First-principles data

According to SevenNet-l3i5 (machine-learned potential), hexagonal VZnNa2O4 [P-6m2] has an average volume per atom of 13.4 A^3/atom.